DFT results

Calculations on a surface Mo atom (bonded to 10 Mo, and to O and Ru of the adsorbate; level with the adsorbate-free surface's top heavy atom; one of 3 alike) beside reacted RuO4 (split into ORu (on Mo) and 3 × O (on Mo)) on pristine molybdenum (110) substrate (at a coverage of 0.89/nm²) with r2SCAN on r2SCAN+rVV10 geometries (remark: other products may be lower) yield a net Bader charge of the molybdenum atom in the ground state of 0.35 e, a final-state Bader charge of Mo, including the core-hole charge of -0.12 e and a CLS_max − CLS_min for Mo 3d5/2 over like atoms (initial state) of 0.21 eV.